DFT results

DFT (r2SCAN) run on InGaZnO4 in the amorphous state, In atom (bonded to 5 O; 3.91 Å from the defect) at an O vacancy (charge +2; the missing O was bonded to 1 Ga and 2 Zn; nearest metals Zn at 2.6 Å, Zn at 2.8 Å, Zn at 2.9 Å, Ga at 2.9 Å and Ga at 3.5 Å) (remark: such values missed their lab check, which had only other elements; a learned potential made the glass; the sign means little, as η is near 1) finished: ¹¹⁵In quadrupolar coupling constant C_Q = -251 MHz, η (EFG) = 0.95